Simulation summary

at 1064 nm, r2SCAN carried to HSE06's gap by Miller's rule run on WTeO5 (P21), wavelength: 1064 finished: max. d_eff (phase-matched, λ = 1064 nm) = 8.92 pm/V, nonlinear optical figure of merit d²/n³ for phase matching at 1064 nm = 8.87 pm²/V², d_powder(1064 nm) = 8.81 pm/V, max. d_SHG (all polarizations parallel, λ = 1064 nm) = 14.15 pm/V
at 1064 nm, r2SCAN carried to HSE06's gap by Miller's rule run on triclinic CsI2O4Sb3 (P1), wavelength: 1064 finished: max. d_eff (phase-matched, λ = 1064 nm) = 14.70 pm/V, nonlinear optical figure of merit d²/n³ for phase matching at 1064 nm = 20.92 pm²/V², d_powder(1064 nm) = 14.86 pm/V, max. d_SHG (all polarizations parallel, λ = 1064 nm) = 23.73 pm/V
at 1064 nm, r2SCAN carried to HSE06's gap by Miller's rule run on triclinic C4CaN4Se4Zn (P1), wavelength: 1064 finished: max. d_eff (phase-matched, λ = 1064 nm) = 1.44 pm/V, nonlinear optical figure of merit d²/n³ for phase matching at 1064 nm = 0.47 pm²/V², d_powder(1064 nm) = 1.20 pm/V, max. d_SHG (all polarizations parallel, λ = 1064 nm) = 2.31 pm/V
at 1064 nm, r2SCAN carried to HSE06's gap by Miller's rule run on r-BN, wavelength: 1064 finished: max. d_eff (phase-matched, λ = 1064 nm) = 10.93 pm/V, nonlinear optical figure of merit d²/n³ for phase matching at 1064 nm = 14.51 pm²/V², d_powder(1064 nm) = 8.29 pm/V, max. d_SHG (all polarizations parallel, λ = 1064 nm) = 11.97 pm/V
at 1064 nm, r2SCAN carried to HSE06's gap by Miller's rule run on monoclinic KLiO3Se (Cc), wavelength: 1064 finished: max. d_eff (phase-matched, λ = 1064 nm) = 0.67 pm/V, nonlinear optical figure of merit d²/n³ for phase matching at 1064 nm = 0.12 pm²/V², d_powder(1064 nm) = 0.52 pm/V, max. d_SHG (all polarizations parallel, λ = 1064 nm) = 0.94 pm/V
at 1064 nm, r2SCAN carried to HSE06's gap by Miller's rule run on hexagonal B8Ca6La6O27 (P-62m), wavelength: 1064 finished: max. d_eff (phase-matched, λ = 1064 nm) = 1.77 pm/V, nonlinear optical figure of merit d²/n³ for phase matching at 1064 nm = 0.53 pm²/V², d_powder(1064 nm) = 1.54 pm/V, max. d_SHG (all polarizations parallel, λ = 1064 nm) = 2.24 pm/V
at 1064 nm, r2SCAN carried to HSE06's gap by Miller's rule run on monoclinic HLiO3PTl (C2), wavelength: 1064 finished: max. d_eff (phase-matched, λ = 1064 nm) = 2.91 pm/V, nonlinear optical figure of merit d²/n³ for phase matching at 1064 nm = 1.43 pm²/V², d_powder(1064 nm) = 2.21 pm/V, max. d_SHG (all polarizations parallel, λ = 1064 nm) = 3.17 pm/V
at 1064 nm, PBE carried to HSE06's gap by Miller's rule run on tetragonal CaLi2O4Ti (I-42m), wavelength: 1064 finished: max. d_eff (phase-matched, λ = 1064 nm) = 0.00 pm/V, nonlinear optical figure of merit d²/n³ for phase matching at 1064 nm = 0.00 pm²/V², d_powder(1064 nm) = 3.00 pm/V, max. d_SHG (all polarizations parallel, λ = 1064 nm) = 4.09 pm/V